Simulation summary

formula & symmetry & system & method & remark & result \\
\hline
monoclinic ZrO2 & P21/c & Sc on Zr's site next to Y on Zr's site, charge -1, spin 1/2, about C1 symmetry, nucleus: O with 2 Zr at 2.05 to 2.12 Å and 1 Sc at 2.08 Å, 2.8 Å from the atom with the most spin & PBEsol on HSE06 geometries & this charge is never the stable one & ¹⁷O isotropic hyperfine coupling constant -6.72 MHz; axial component of the ¹⁷O hyperfine tensor, (A∥ − A$_{iso}$)/2 -13.3 MHz; ¹⁷O quadrupolar coupling constant C$_Q$ -1.57 MHz; Voronoi spin population of the atom 0.087 electrons \\
HfO2 & Pca21 & Si on Hf's site next to a vacancy of O, charge -3, spin 1/2, on the O site with 3 Hf at a mean 2.10 Å, about C1 symmetry, nucleus: O with 4 Hf at 2.14 to 2.23 Å, 3.47 Å from the atom with the most spin & HSE & the electron may be partly the host's own & ¹⁷O isotropic hyperfine coupling constant -14.1 MHz; axial component of the ¹⁷O hyperfine tensor, (A∥ − A$_{iso}$)/2 -5.22 MHz; ¹⁷O quadrupolar coupling constant C$_Q$ 1.26 MHz; asymmetry parameter η 0.41; Voronoi spin population of the atom 0.062 electrons; net s-electron spin within the atom's projector augmented-wave sphere 0.002 electrons \\
MgO & - & complex formed by a N dopant on an O site and a Na dopant on a Mg site, charge +1, spin 1/2, about Cs symmetry, nucleus: O with 6 Mg at 2.09 to 2.15 Å, 2.71 Å from the atom with the most spin, mean of 2 alike & PBEsol on HSE06 geometries & this charge is never the stable one & ¹⁷O isotropic hyperfine coupling constant -2.65 MHz; axial component of the ¹⁷O hyperfine tensor, (A∥ − A$_{iso}$)/2 -5.98 MHz; Voronoi spin population of the atom 0.036 electrons \\
alpha-Al2O3 & R-3c & C on O's site next to Ge on Al's site, charge +1, spin 1, about C1 symmetry, nucleus: O with 4 Al at 1.86 to 2.00 Å, 2.65 Å from the atom with the most spin & DD-PBE0 on HSE06 geometries & - & ¹⁷O isotropic hyperfine coupling constant -9.85 MHz; axial component of the ¹⁷O hyperfine tensor, (A∥ − A$_{iso}$)/2 -4.49 MHz; ¹⁷O quadrupolar coupling constant C$_Q$ 2.18 MHz; Voronoi spin population of the atom 0.050 electrons \\
beta-Ga$_2$O$_3$ & C2/m, No. 12 & complex formed by a Mg dopant on a Ga site and a Mg dopant on a Ga site, charge 0, spin 1, on the Ga site with 4 O at a mean 1.84 Å and the Ga site with 6 O at a mean 2.00 Å, about C1 symmetry, nucleus: O with 2 Ga at 1.90 to 2.05 Å and 1 Mg at 1.99 Å, 3.17 Å from the atom with the most spin & HSE & - & ¹⁷O isotropic hyperfine coupling constant -33.2 MHz; axial component of the ¹⁷O hyperfine tensor, (A∥ − A$_{iso}$)/2 -54.7 MHz; ¹⁷O quadrupolar coupling constant C$_Q$ -10.1 MHz; asymmetry parameter η 0.48; Voronoi spin population of the atom 0.701 electrons; net s-electron spin within the atom's projector augmented-wave sphere 0.013 electrons \\
rutile TiO$_2$ & P4$_2$/mnm, No. 136 & Co dopant on a Ti site, charge -1, spin 2, about D2h symmetry, nucleus: O with 3 Ti at 1.94 to 1.99 Å, 4.5 Å from the atom with the most spin, mean of 2 alike & DD-PBE0 on HSE06 geometries & the ground state is unsure & ¹⁷O isotropic hyperfine coupling constant -0.42 MHz; axial component of the ¹⁷O hyperfine tensor, (A∥ − A$_{iso}$)/2 -0.23 MHz; Voronoi spin population of the atom 0.005 electrons \\
ordered Hf$_{0.5}$Zr$_{0.5}$O$_2$ & Pc, No. 7 & Rh dopant on a Hf site, polar orthorhombic phase, Hf and Zr in alternate (001) planes, charge -2, spin 1/2, about C1 symmetry, nucleus: O with 2 Zr at 2.05 to 2.17 Å and 1 Hf at 2.09 Å, 2.64 Å from the atom with the most spin & HSE & - & ¹⁷O isotropic hyperfine coupling constant -21.3 MHz; axial component of the ¹⁷O hyperfine tensor, (A∥ − A$_{iso}$)/2 -4.27 MHz; Voronoi spin population of the atom 0.031 electrons; net s-electron spin within the atom's projector augmented-wave sphere 0.002 electrons; local p-channel spin population (PAW-sphere projection) 0.019 electrons \\
cassiterite (SnO$_2$) & - & complex formed by a Ga dopant on a Sn site and a N dopant on an O site, charge -1, spin 1/2, about C2v symmetry, nucleus: O with 3 Sn at 2.05 to 2.07 Å, 3.22 Å from the atom with the most spin, mean of 2 alike & HSE & - & ¹⁷O isotropic hyperfine coupling constant 2.43 MHz; axial component of the ¹⁷O hyperfine tensor, (A∥ − A$_{iso}$)/2 0.30 MHz; ¹⁷O quadrupolar coupling constant C$_Q$ 6.36 MHz; asymmetry parameter η 0.18; Voronoi spin population of the atom -0.003 electrons; local p-channel spin population (PAW-sphere projection) -0.002 electrons \\
tetragonal HfSiO$_4$ & I4$_1$/amd, No. 141 & Co dopant on a Hf site, charge 0, spin 5/2, about Cs symmetry, nucleus: O with 1 Si at 1.64 Å, 1 Co at 2.12 Å and 1 Hf at 2.22 Å, 2.12 Å from the atom with the most spin & DD-PBE0 on HSE06 geometries & - & ¹⁷O isotropic hyperfine coupling constant -14.1 MHz; axial component of the ¹⁷O hyperfine tensor, (A∥ − A$_{iso}$)/2 -1.81 MHz; ¹⁷O quadrupolar coupling constant C$_Q$ 3.92 MHz; Voronoi spin population of the atom 0.084 electrons \\
tetragonal SrTiO3 & I4/mcm & Ni on Ti's site, charge -2, spin 1, about C4h symmetry, nucleus: O with 1 Ti at 1.82 Å, 1 Ni at 2.04 Å and 4 Sr at 2.70 to 2.76 Å, 2.04 Å from the atom with the most spin, mean of 6 alike & PBEsol on HSE06 geometries & some of the distortion may be the host's own & ¹⁷O isotropic hyperfine coupling constant -26.6 MHz; axial component of the ¹⁷O hyperfine tensor, (A∥ − A$_{iso}$)/2 -5.67 MHz; ¹⁷O quadrupolar coupling constant C$_Q$ -1.31 MHz; Voronoi spin population of the atom 0.066 electrons \\